Computed values

With r2SCAN with independent particles and HSE06's gap, where absorption reaches 1 per μm, we obtain for alpha-CdP<sub>2</sub> (remark: by direct transitions alone, 0.36 eV above the indirect gap) a photon energy at which absorption reaches 1 per μm of 2.48 eV.
Calculations on monoclinic TlCrS<sub>2</sub>O<sub>8</sub> (C2/m) with r2SCAN+U yield a formation energy of -1.73 eV per atom.
With an optimally tuned hybrid (PBE-based), we obtain for wurtzite-stannite CdCu<sub>2</sub>SiSe<sub>4</sub> a tuned share of exact exchange at short range of 26.6 % and a spread of the Wannier function that it's tuned on of 4.34 Å².
With r2SCAN with independent particles and HSE06's gap, where absorption reaches 1 per μm, we obtain for SiPN3 (P21) (gap: HSE06, wavelength: 589, thickness: 500) (remark: by direct transitions alone, 0.11 eV above the indirect gap) a photon energy at which absorption reaches 1 per μm of 5.89 eV.